Na2TlPSe4 [I-42m], at 2 GPa / HSE12s / computed E_gap: 2.70 eV
tetragonal AgKO4S [I-4, tetragonal] / r2SCAN+D3(BJ) / computed E_gap: 3.21 eV
orthorhombic CdHgMgS3 [Imm2, orthorhombic] / r2SCAN+rVV10 / computed E_gap: 1.40 eV
BaMg4Ga2Al [P4/mmm] / r2SCAN / computed E_gap: 0.00 eV
trigonal S2Se2SnTi [P-3m1, trigonal] / LDA / computed E_gap: 0.00 eV
HfAg2Au [I4/mmm] / HSEsol / computed E_gap: 0.00 eV
monoclinic Ge3Si4Sn [Cm, monoclinic], -2% biaxial strain in the (001) plane / SCAN+rVV10 / computed E_gap: 0.00 eV
monoclinic MgPb2Se4Sn [P2/m, monoclinic], +1.5% uniaxial strain along [010] / r2SCAN (remark: doubtful: the gap is so narrow that the bands may be crossed or inverted) / computed E_gap: 0.10 eV
trigonal C5GeSn2 [P3m1, trigonal] / HSE06 / computed E_gap: 0.00 eV
orthorhombic InN4ScY2 [Cmmm, orthorhombic], at 2.5 GPa / r2SCAN / computed E_gap: 1.27 eV
tetragonal GaY2 [I4/mcm, tetragonal] / PBEsol / computed E_gap: 0.00 eV
MoNiAl2 [Fm-3m], +1% biaxial strain in the (001) plane / HSE06 / computed E_gap: 0.00 eV
Y2HfZrN2O4 [C2], on the lattice of La2HfZrN2O4 / rev-vdW-DF2 / computed E_gap: 2.34 eV
orthorhombic Ag2B [Pnnm, orthorhombic], on the lattice of Pt2B / HSE12 / computed E_gap: 0.00 eV
LiCa2PO [P4/mmm] / r2SCAN50 / computed E_gap: 3.50 eV
tetragonal KNaP2Zn2 [P4mm, tetragonal] / r2SCAN+D3(BJ) / computed E_gap: 1.02 eV